Simulation summary

Q: What does RPBE on r²SCAN geometries give for Ga_Zr in a-Cu50Zr50 (avg. over sites) (remark: not checked against measurements; a learned potential made the glass; only 1 site gave a value)?
A: The ΔE_sub, reference: bulk Ga, bulk Zr is -0.29 eV.

Task: estimate the ωB97M-V//ωB97X-D3(BJ) result for the gas-phase dissociative electron attachment e⁻ + ScCp2(SH) → ScCp(SH) + Cp⁻ (remark: not checked against measurements).
Answer: thermochemical threshold at 0 K 2.53 eV

Task: estimate the LAK on r²SCAN geometries result for an O atom (bonded to 1 Ga and 3 Zn at 1.84 to 2.09 Å) (the lower in coupling of 2 such) in amorphous ternary oxide containing gallium and zinc in a mole ratio of 1 to 2 (melt-quench model no. 3, without defects) (remark: such values missed their lab check; a learned potential made the glass; the sign means little, as η is near 1).
Answer: ¹⁷O quadrupole coupling C_Q (eQV_zz/h) 2.01 MHz

Q: What does r²SCAN+rVV10 give for the reaction Si-O + H2O → Si-OH + H-O of one molecule with one Si-O bond in TiSi2O6 (amorphous) (in the product state after cleavage of one typical Si–O bond (length 1.61 Å, Si–O–Si angle 134°, Si center bound to 4 O, departing O to 2 Si)) (remark: a learned potential made the glass; other bonds change too; the attacked bond doesn't fully break)?
A: The attacked-Si Bader charge is 3.24 e, the Bader effective charge of the departing O atom is -1.53 e, the net Bader charge on the reacting molecule's O is -1.41 e and the net Bader charge on the transferring H is 0.69 e.

Q: What does ωB97X-D3(BJ) give for the reactant complex of the gas-phase silylation Cu(dmap)2 + SiH2Cl2 → Cu(SiHCl2)(dmap) + Hdmap (doublet; Hdmap: 1-dimethylamino-2-propanol, dmap: 1-dimethylamino-2-propoxide)?
A: The length of the Cu–O bond that is cleaved in the reaction is 2.00 Å, the Mayer bond order of the Cu–O bond broken in the reaction is 0.85, the length of the H–Si bond that is cleaved in the reaction is 1.47 Å, the Mayer bond order of the H–Si bond broken in the reaction is 0.95, the separation of the copper and silicon atoms between which the reaction forms a bond is 3.24 Å and the copper-silicon bond order from Mayer analysis for the bond that the reaction forms is 0.02.

Task: estimate the rev-vdW-DF2 result for SiH2(CH3)2(a) → SiH2CH3(a) + CH3(a) on the platinum (111) surface (remark: this method missed its lab check; the path may rise further; it probably has a faster way to split; only an estimate, as no saddle converged; a reactant or product has no intact minimum; further bonds break past the saddle).
Answer: transition-state energy referenced to the vapor-phase reactant -0.15 eV

Q: What does HSE06 give for the Ag_{i} defect in zinc-blende gallium arsenide (most stable configuration on the diffusion path) (remark: a rival form or path lies close; the same calculation in r2SCAN missed its lab check)?
A: The triply degenerate eigenvalue of the elastic dipole tensor (q = +1, E_F = E_v, > 0 for dilatation of the crystal) is 8.0 eV.

Task: estimate the r²SCAN+rVV10 result for atomic N adsorbed on bare tetragonal SrTiO3(001), SrO-ended (areal density of adsorbates: 0.83 nm⁻²) (remark: not checked against measurements; the real surface's reconstruction is left out; a bond of the surface opens).
Answer: ΔE_ads (negative means binding) -2.21 eV and adsorption energy E_ads, with ½ E(N2) as the adsorbate reference 2.59 eV

Q: What does HSE06 on r²SCAN geometries give for an O atom (neighbours In at 2.05 Å (which has 5 O), In at 2.07 Å (3 O), In at 2.19 Å (5 O); 2.92 Å from the defect) at an O vacancy with one H 3.3 Å away (charge 0; as H on metal; the missing O was bonded to 1 In, 1 Ga and 1 Zn; the metals nearest to the vacant site are In at 1.7 Å, Zn at 2.1 Å, In at 2.2 Å, Ga at 3.4 Å and In at 3.5 Å) in amorphous indium gallium zinc oxide with an atomic ratio of In:Ga:Zn = 2:1:2 (remark: a learned potential made the glass; this form is never the stable one in HSE06)?
A: The s contribution to the local spin moment in the PAW sphere is 0.004 electrons and the p component of the local spin magnetization in the PAW sphere is 0.077 electrons.

Q: What does DD-r²SCAN give for the O_{i} defect in hexagonal lanthanum oxide (P-3m1) (total magnetic moment 0 μB for q = 0 and 1 μB for q = -1, metastable configuration at q = 0) (remark: a lower electronic state was found; one charge is never the lowest (negative U); one vibration describes it poorly; the host also self-traps holes; such barriers missed their lab check, and real ones can be far lower)?
A: The classical barrier for hole capture at charge state -1 (configuration-coordinate diagram) is 0.12 eV.

Task: estimate the ωB97M-V//r²SCAN+rVV10 result for the ligand transfer F* + CH3OH → OCH3* + HF, which hands OCH3 to a top Li atom (originally bonded to 5 F) on LiF(100) (1.18 nm² cell) (remark: r2SCAN+rVV10 missed its lab check on barriers; a higher saddle may lie on the way; a lower path may exist; the saddle may be that of another motion).
Answer: ΔE‡ relative to the adsorbed state 1.82 eV, saddle-point energy relative to the separated reactants 1.42 eV and backward barrier from the adsorbed product state 0.81 eV

Task: estimate the rev-vdW-DF2 with HSE06 band edges result for the Mn_{Al} defect in ordered Ga0.75Al0.25P (P-43m) (ordered compound, μ_i set to the pure elements) (remark: not checked against measurements).
Answer: defect formation energy E^f for a mid-gap Fermi level 1.58 eV and most stable charge state with the Fermi level at midgap -1 e

Q: What does r2SCAN give for an O atom (bonded to 3 Ga; 3.12 Å from the defect) at interstitial H (charge -1; as H on metal; nearest metals Ga at 1.5 Å, Ga at 2.5 Å, Ga at 2.8 Å, Ga at 3.0 Å and Ga at 3.2 Å) in a-Ga2O3 (remark: such values missed their lab check; a learned potential made the glass; usually not the lowest form at this charge; includes a lasting rearrangement of the glass)?
A: The ¹⁷O quadrupole coupling C_Q (eQV_zz/h) is 4.81 MHz and the η_Q is 0.52.

Task: estimate the HSE06 result for As on Mg's site in Mg3CdTe4 (P-43m) (an ordered alloy).
Answer: emission linewidth at room temperature for hole capture by the 0 charge state 0.51 eV

Task: estimate the HSE06 ΔSCF on r²SCAN geometries result for a Ga atom (neighbours O at 1.82, 1.83, 1.88 and 1.96 Å; nearest metal Zn at 2.91 Å; 2.09 Å from the defect) at an O vacancy (charge +2; the missing O was bonded to 2 In and 1 Ga; nearest metals In at 2.0 Å, Ga at 2.1 Å, Ga at 2.5 Å, In at 2.7 Å and Ga at 3.3 Å) in InGaZnO4 (amorphous, quench rate = 3 K/ps) (remark: not checked against measurements; a learned potential made the glass; without the cell's charged background, about 0.2 eV higher per unit of positive charge).
Answer: E_B(Ga 2p) − ⟨E_B(Ga 2p, defect-free film)⟩ 0.15 eV

Q: What does PBEsol give for cleavage along a (0001) plane doped with Hf at Co sites in cobalt (P63/mmc) (1 Hf per 4 primitive in-plane unit cells (planar density 4.78 × 10¹⁴ cm⁻²), electrically neutral cell, cleaved between layers initially 1.98 Å apart, Hf on the relaxed fracture surface)?
A: The work function Φ (of the face with Hf) is 3.90 eV.